## InCd2Hf (space group P4/mmm, tetragonal)
r2SCAN results
unscreened plasma energy of free electrons: 4.75 eV
least unscreened plasma energy over polarisations: 4.40 eV
lowest plasmon: 12.07 eV
sunlight absorbed by an opaque piece: 45 %
daylight through a 10 nm film: 18 %
width of hyperbolic range: 0.00 eV

## TlFr2F4 (space group I4/mmm, tetragonal)
r2SCAN results
unscreened plasma energy of free electrons: 2.16 eV
least unscreened plasma energy over polarisations: 0.32 eV
lowest plasmon: 1.58 eV
interband onset: 4.66 eV
width of clear window above plasmon: 3.07 eV
sunlight absorbed by an opaque piece: 73 %

## In5Pd6Ca (space group Cmmm, orthorhombic)
r2SCAN results
unscreened plasma energy of free electrons: 6.02 eV
least unscreened plasma energy over polarisations: 5.69 eV
lowest plasmon: 11.66 eV
plasmonic quality −ε1/ε2 at 633 nm: 0.39
sunlight absorbed by an opaque piece: 33 %
daylight through a 10 nm film: 41 %

## Pd8Sn2Sb (space group C2/m)
r2SCAN results
unscreened plasma energy of free electrons: 5.23 eV
least unscreened plasma energy over polarisations: 4.64 eV
plasmonic quality −ε1/ε2 at 633 nm: 0.29
sunlight absorbed by an opaque piece: 37 %
daylight through a 10 nm film: 32 %
width of hyperbolic range: 0.00 eV